Simulation summary

TASK predicts that AuTlI4 (C2/m) has an E_onset (α = 10 μm⁻¹) of 1.468 eV, a reflectance at 589 nm of 24.59 %, an index of refraction at 589 nm of 1.965, an extinction coefficient κ (λ = 589 nm) of 1.277, an index of refraction at 193 nm of 2.194 and an extinction coefficient κ (λ = 193 nm) of 1.251.

HSE12s gives Hg3Zn3SSe5 (P3m1) (+1.2% biaxial strain in the (0001) plane) a calculated Eg^dir of 0.689 eV.

BLYP predicts that PdPtZnTe6 (P312) (on the lattice of PdPtNiTe6) has a N(E) within ~0.2 eV of EF of 0.463 states/eV per atom.

HISS gives V3Ag2 (I4/mmm) (on the lattice of Ti3Ag2) a N(E) within ~0.2 eV of EF of 0.473 states/eV per atom.

DFT-PBEsol gives LiBa2PtO6 (I4/mmm) a N(E) within ~0.4 eV of EF of 0.698 states/eV per atom.

DFT-HSE06 gives orthorhombic TiPd martensite (-2.4% uniaxial strain along [100]) a calculated Eg of 0.00 eV.

evGW0@r2SCAN gives Al3PAs2 (I-4m2) (on the lattice of Ga3PAs2) a calculated Eg of 2.23 eV.

vdW-DF2 predicts that ordered Na0.25Li0.75AuBr2 (R-3m) (-1.2% biaxial strain in the (0001) plane) has an average volume per atom of 29.9 Å³/atom.